DFT results

[r2SCAN+rVV10] MgTeO3 (magnesium tellurite) (No. 163): crystal density = 4.54 g/cm³, formation energy with respect to competing phases = 25 meV/atom, cohesive energy = 4.51 eV atom⁻¹
[r2SCAN] beta-trigermanium tetranitride: crystal density = 5.27 g/cm³, cohesive energy = 4.56 eV atom⁻¹ [measured: Ge3N4 (phase not stated): density 5.2 g/cm³]
[r2SCAN+rVV10] CO2 (carbon dioxide) (No. 166): crystal density = 1.80 g/cm³, cohesive energy = 5.84 eV atom⁻¹ [measured: CO2 (dry ice, Pa-3): density 1560 kg/m³]
[r2SCAN] Sn16Ge (Fd-3m), no spin: crystal density = 4.89 g/cm³, cohesive energy = 3.26 eV atom⁻¹
[r2SCAN] LuCoIn2 (I4/mmm), no spin: crystal density = 9.73 g/cm³, cohesive energy = 3.70 eV atom⁻¹, density of states at the Fermi level = 0.54 per eV per atom
[r2SCAN] Ba3NiPd5 (P-3m1): crystal density = 8.87 g/cm³, formation energy with respect to competing phases = 57 meV/atom, cohesive energy = 3.97 eV atom⁻¹, density of states at the Fermi level = 0.16 per eV per atom
[r2SCAN] diamond-cubic germanium (No. 227): crystal density = 5.28 g/cm³, formation energy with respect to competing phases = 1 meV/atom, cohesive energy = 3.88 eV atom⁻¹ [measured: density 5.323 g/cm³ (cubic, 298 K), cohesive energy 3.9 eV per atom (diamond)]
[r2SCAN] GdZn3O4 (No. 164): crystal density = 6.63 g/cm³, formation energy with respect to competing phases = 319 meV/atom, cohesive energy = 4.34 eV atom⁻¹, density of states at the Fermi level = 0.10 per eV per atom